Within DFT-r2SCAN, GaAlAs2 (space group P-4m2) in which Cd replaces 6.25% of the Ga atoms (6.8×10²⁰ cm⁻³) (ordered alloy, periodic array of neutral dopants, at the undoped r2SCAN lattice, no spin-orbit coupling) (remark: the same calculation in HSE06 missed its lab check) is found to have a theoretical shift in band-gap energy when the undoped host is given as many holes, balanced by a uniform negative background charge of 0.013 eV, a shift of the absorption edge to higher energy in the dopant-free host with the same number of holes in jellium of 0.275 eV, a m*h,opt of the undoped host at matched carrier density with jellium compensation of 0.486 m_e and a bare plasma frequency ωp of the pristine host at equal hole density in a uniform neutralising background of 1.39 eV.

Within HSE06 on r2SCAN geometries, Pmc21 MgZnO2 doped with 1.3×10^21 cm^-3 Ce on Zn sites (6.25% substitution) (ordered alloy, periodic array of neutral dopants, at the undoped r2SCAN lattice, no spin-orbit coupling) (remark: this method missed its lab check) is found to have a theoretical host band gap change from the same number of free electrons alone (jellium countercharge, no dopant atoms) of -0.164 eV, an optical bandgap increase of the undoped host with as many excess electrons in a homogeneous neutralizing background of 0.994 eV, an optical mass of the pristine host at the same free-electron density with compensating jellium of 0.473 m_e and an unscreened ωp of the jellium-compensated pristine host at equal electron concentration of 1.96 eV.

Within HSE06 on r2SCAN geometries, GaP:Be (F-43m, N_Be = 7.7×10²⁰ cm⁻³, 3.12% of Ga sites) (periodic array of neutral dopants, at the undoped r2SCAN lattice, no spin-orbit coupling) (remark: this method missed its lab check) is found to have a theoretical shift in band-gap energy when the undoped host is given as many holes, balanced by a uniform negative background charge of 0.001 eV, a m*h,opt of the undoped host at matched carrier density with jellium compensation of 0.449 m_e and a bare plasma frequency ωp of the pristine host at equal hole density in a uniform neutralising background of 1.54 eV.

AlP:Se (F-43m, N_Se = 7.6×10²⁰ cm⁻³, 3.12% of P sites) (periodic array of neutral dopants, at the undoped r2SCAN lattice, no spin-orbit coupling) was studied in HSE06 on r2SCAN geometries (remark: this method missed its lab check), where its theoretical host band gap change from the same number of free electrons alone (jellium countercharge, no dopant atoms) equals -0.039 eV, its optical mass of the pristine host at the same free-electron density with compensating jellium equals 0.403 m_e and its unscreened ωp of the jellium-compensated pristine host at equal electron concentration equals 1.61 eV.

Within LAK on r2SCAN geometries, cubic SrTiO3 (Pm-3m) doped with Sb on 12.5% of the Ti sites (2.1×10²¹ cm⁻³) (periodic array of neutral dopants, at the undoped r2SCAN lattice, no spin-orbit coupling) (remark: the same calculation in HSE06 missed its lab check; forms that distort the whole host were lower) is found to have a theoretical host band gap change from the same number of free electrons alone (jellium countercharge, no dopant atoms) of 0.181 eV, an optical mass of the pristine host at the same free-electron density with compensating jellium of 0.824 m_e and an unscreened ωp of the jellium-compensated pristine host at equal electron concentration of 1.87 eV.

Zn-substituted InAlP2 (P-4m2, 12.5% of the Al sublattice, dopant concentration 1.4×10²¹ cm⁻³) (ordered alloy, periodic array of neutral dopants, at the undoped r2SCAN lattice, no spin-orbit coupling) was studied in HSE06 on r2SCAN geometries (remark: this method missed its lab check), where its theoretical shift in band-gap energy when the undoped host is given as many holes, balanced by a uniform negative background charge equals 0.011 eV, its m*h,opt of the undoped host at matched carrier density with jellium compensation equals 0.664 m_e and its bare plasma frequency ωp of the pristine host at equal hole density in a uniform neutralising background equals 1.68 eV.

Within HSE06 on r2SCAN geometries, SiGe (F-43m) with a substitutional zinc concentration of 1.5×10²¹ cm⁻³ (6.25% of the germanium sublattice) (ordered alloy, periodic array of neutral dopants, at the undoped r2SCAN lattice, no spin-orbit coupling) (remark: this method missed its lab check) is found to have a theoretical shift in band-gap energy when the undoped host is given as many holes, balanced by a uniform negative background charge of 0.004 eV, a m*h,opt of the undoped host at matched carrier density with jellium compensation of 0.387 m_e and a bare plasma frequency ωp of the pristine host at equal hole density in a uniform neutralising background of 3.23 eV.

Within TASK on r2SCAN+rVV10 geometries, 2H-MoTe2:Sb (P63/mmc, [Sb] = 2.6×10²⁰ cm⁻³, 1% of Te sites) (bulk layered crystal, periodic array of neutral dopants, at the undoped r2SCAN+rVV10 lattice, no spin-orbit coupling) (remark: the same calculation in HSE06 missed its lab check) is found to have a theoretical shift in band-gap energy when the undoped host is given as many holes, balanced by a uniform negative background charge of 0.002 eV.

cubic SrTiO3 (Pm-3m) doped with La on 3.7% of the Sr sites (6.2×10²⁰ cm⁻³) (periodic array of neutral dopants, at the undoped r2SCAN lattice, no spin-orbit coupling) was studied in LAK on r2SCAN geometries (remark: the same calculation in HSE06 missed its lab check; forms that distort the whole host were lower), where its theoretical host band gap change from the same number of free electrons alone (jellium countercharge, no dopant atoms) equals 0.053 eV, its optical mass of the pristine host at the same free-electron density with compensating jellium equals 0.750 m_e and its unscreened ωp of the jellium-compensated pristine host at equal electron concentration equals 1.07 eV.

Within DFT-r2SCAN, GaP (F-43m) with S on 1.56% of the P sites (3.9×10²⁰ cm⁻³) (periodic array of neutral dopants, at the undoped r2SCAN lattice, no spin-orbit coupling) (remark: the same calculation in HSE06 missed its lab check) is found to have a theoretical host band gap change from the same number of free electrons alone (jellium countercharge, no dopant atoms) of -0.004 eV.

InGaZnO4:Br (R3m, 2.78% substitution on the O site, [Br] = 1.4×10²¹ cm⁻³) (crystal with Ga and Zn in separate layers, periodic array of neutral dopants, site beside 1 Ga and 3 Zn, at the undoped r2SCAN lattice, site symmetry m, no spin-orbit coupling) was studied in HSE06 on r2SCAN geometries (remark: this method missed its lab check), where its theoretical host band gap change from the same number of free electrons alone (jellium countercharge, no dopant atoms) equals -0.130 eV, its optical bandgap increase of the undoped host with as many excess electrons in a homogeneous neutralizing background equals 1.257 eV, its optical mass of the pristine host at the same free-electron density with compensating jellium equals 0.443 m_e and its unscreened ωp of the jellium-compensated pristine host at equal electron concentration equals 2.06 eV.

InSb (F-43m) with Ge on 3.12% of the Sb sites (4.5×10²⁰ cm⁻³) (periodic array of neutral dopants, at the undoped r2SCAN+rVV10 lattice, no spin-orbit coupling) was studied in DFT-r2SCAN (remark: the same calculation in HSE06 missed its lab check), where its theoretical shift in band-gap energy when the undoped host is given as many holes, balanced by a uniform negative background charge equals 0.004 eV, its shift of the absorption edge to higher energy in the dopant-free host with the same number of holes in jellium equals 0.407 eV, its m*h,opt of the undoped host at matched carrier density with jellium compensation equals 0.377 m_e and its bare plasma frequency ωp of the pristine host at equal hole density in a uniform neutralising background equals 1.28 eV.

SiGe (F-43m) with V on 6.25% of the Ge sites (1.5×10²¹ cm⁻³) (ordered alloy, periodic array of neutral dopants, at the undoped r2SCAN lattice, no spin-orbit coupling) was studied in TASK on r2SCAN geometries (remark: the same calculation in HSE06 missed its lab check), where its theoretical shift in band-gap energy when the undoped host is given as many holes, balanced by a uniform negative background charge equals 0.035 eV, its m*h,opt of the undoped host at matched carrier density with jellium compensation equals 0.322 m_e and its bare plasma frequency ωp of the pristine host at equal hole density in a uniform neutralising background equals 2.50 eV.

ZnTe (F-43m) with P on 6.25% of the Te sites (1.1×10²¹ cm⁻³) (periodic array of neutral dopants, at the undoped r2SCAN+rVV10 lattice, no spin-orbit coupling) was studied in HSE06 on r2SCAN geometries (remark: this method missed its lab check), where its theoretical shift in band-gap energy when the undoped host is given as many holes, balanced by a uniform negative background charge equals -0.010 eV, its shift of the absorption edge to higher energy in the dopant-free host with the same number of holes in jellium equals 0.460 eV, its m*h,opt of the undoped host at matched carrier density with jellium compensation equals 0.533 m_e and its bare plasma frequency ωp of the pristine host at equal hole density in a uniform neutralising background equals 1.70 eV.

arsenic-doped diamond (Fd-3m, 0.781% of C sites substituted, 1.4×10²¹ cm⁻³) (periodic array of neutral dopants, at the undoped r2SCAN lattice, no spin-orbit coupling) was studied in HSE06 on r2SCAN geometries (remark: this method missed its lab check), where its theoretical host band gap change from the same number of free electrons alone (jellium countercharge, no dopant atoms) equals -0.038 eV, its optical mass of the pristine host at the same free-electron density with compensating jellium equals 0.399 m_e and its unscreened ωp of the jellium-compensated pristine host at equal electron concentration equals 2.19 eV.

Within DFT-r2SCAN, SnO2 (P42/mnm) with P on 2.08% of the Sn sites (5.7×10²⁰ cm⁻³) (periodic array of neutral dopants, at the undoped r2SCAN lattice, no spin-orbit coupling) (remark: the same calculation in HSE06 missed its lab check) is found to have a theoretical host band gap change from the same number of free electrons alone (jellium countercharge, no dopant atoms) of -0.003 eV, an optical bandgap increase of the undoped host with as many excess electrons in a homogeneous neutralizing background of 1.026 eV, an optical mass of the pristine host at the same free-electron density with compensating jellium of 0.344 m_e and an unscreened ωp of the jellium-compensated pristine host at equal electron concentration of 1.52 eV.

Within LAK on r2SCAN geometries, InAlP2:Te (space group P-4m2) with Te substituting 6.25% of P, [Te_P] = 1.4×10²¹ cm⁻³ (ordered alloy, periodic array of neutral dopants, at the undoped r2SCAN lattice, no spin-orbit coupling) (remark: the same calculation in HSE06 missed its lab check) is found to have a theoretical host band gap change from the same number of free electrons alone (jellium countercharge, no dopant atoms) of 0.000 eV.

InGaZnO4:P (R3m, 11.1% substitution on the Ga site, [P] = 1.4×10²¹ cm⁻³) (crystal with Ga and Zn in separate layers, periodic array of neutral dopants, at the undoped r2SCAN lattice, site symmetry m, no spin-orbit coupling) was studied in HSE06 on r2SCAN geometries (remark: this method missed its lab check; another form is close in energy, and other methods may prefer it), where its theoretical host band gap change from the same number of free electrons alone (jellium countercharge, no dopant atoms) equals -0.200 eV, its optical bandgap increase of the undoped host with as many excess electrons in a homogeneous neutralizing background equals 1.808 eV, its optical mass of the pristine host at the same free-electron density with compensating jellium equals 0.593 m_e and its unscreened ωp of the jellium-compensated pristine host at equal electron concentration equals 2.52 eV.

Within DFT-r2SCAN, InAs (F-43m) with Hg on 1.56% of the In sites (2.8×10²⁰ cm⁻³) (periodic array of neutral dopants, at the undoped r2SCAN+rVV10 lattice, no spin-orbit coupling) (remark: the same calculation in HSE06 missed its lab check) is found to have a theoretical shift in band-gap energy when the undoped host is given as many holes, balanced by a uniform negative background charge of 0.005 eV, a shift of the absorption edge to higher energy in the dopant-free host with the same number of holes in jellium of 0.252 eV, a m*h,opt of the undoped host at matched carrier density with jellium compensation of 0.470 m_e and a bare plasma frequency ωp of the pristine host at equal hole density in a uniform neutralising background of 0.903 eV.

β-Ga2O3 (space group C2/m) doped with 9.5×10²⁰ cm⁻³ Ta substituting for 2.5% of the Ga (periodic array of neutral dopants, site beside 6 O, at the undoped r2SCAN lattice, site symmetry m, no spin-orbit coupling) was studied in LAK on r2SCAN geometries (remark: the same calculation in HSE06 missed its lab check), where its theoretical host band gap change from the same number of free electrons alone (jellium countercharge, no dopant atoms) equals -0.005 eV, its optical bandgap increase of the undoped host with as many excess electrons in a homogeneous neutralizing background equals 1.024 eV, its optical mass of the pristine host at the same free-electron density with compensating jellium equals 0.427 m_e and its unscreened ωp of the jellium-compensated pristine host at equal electron concentration equals 1.75 eV.

Within LAK on r2SCAN geometries, MgZnO2 in space group Pmc2₁ with 3.12% Sb substitution on the Zn sublattice, 6.6×10²⁰ cm⁻³ (ordered alloy, periodic array of neutral dopants, at the undoped r2SCAN lattice, site symmetry m, no spin-orbit coupling) (remark: the same calculation in HSE06 missed its lab check; another form is close in energy, and other methods may prefer it) is found to have a theoretical host band gap change from the same number of free electrons alone (jellium countercharge, no dopant atoms) of -0.004 eV, an optical bandgap increase of the undoped host with as many excess electrons in a homogeneous neutralizing background of 0.742 eV, an optical mass of the pristine host at the same free-electron density with compensating jellium of 0.440 m_e and an unscreened ωp of the jellium-compensated pristine host at equal electron concentration of 1.44 eV.

2H-MoS2:As (P63/mmc, [As] = 5.8×10²⁰ cm⁻³, 1.56% of S sites) (bulk layered crystal, periodic array of neutral dopants, at the undoped r2SCAN+rVV10 lattice, no spin-orbit coupling) was studied in HSE06 on r2SCAN+rVV10 geometries (remark: this method missed its lab check), where its theoretical shift in band-gap energy when the undoped host is given as many holes, balanced by a uniform negative background charge equals -0.048 eV, its m*h,opt of the undoped host at matched carrier density with jellium compensation equals 0.764 m_e and its bare plasma frequency ωp of the pristine host at equal hole density in a uniform neutralising background equals 1.02 eV.

Within TASK on r2SCAN geometries, α-Ga2O3 (R-3c) with H on 2.08% of the O sites (1.3×10²¹ cm⁻³) (periodic array of neutral dopants, at the undoped r2SCAN lattice, no spin-orbit coupling) (remark: the same calculation in HSE06 missed its lab check) is found to have a theoretical host band gap change from the same number of free electrons alone (jellium countercharge, no dopant atoms) of -0.036 eV, an optical mass of the pristine host at the same free-electron density with compensating jellium of 0.445 m_e and an unscreened ωp of the jellium-compensated pristine host at equal electron concentration of 2.00 eV.

GaAs:Hg (F-43m, N_Hg = 6.9×10²⁰ cm⁻³, 3.12% of Ga sites) (periodic array of neutral dopants, at the undoped r2SCAN lattice, no spin-orbit coupling) was studied in HSE06 on r2SCAN geometries (remark: this method missed its lab check), where its theoretical shift in band-gap energy when the undoped host is given as many holes, balanced by a uniform negative background charge equals -0.017 eV, its shift of the absorption edge to higher energy in the dopant-free host with the same number of holes in jellium equals 0.424 eV, its m*h,opt of the undoped host at matched carrier density with jellium compensation equals 0.401 m_e and its bare plasma frequency ωp of the pristine host at equal hole density in a uniform neutralising background equals 1.54 eV.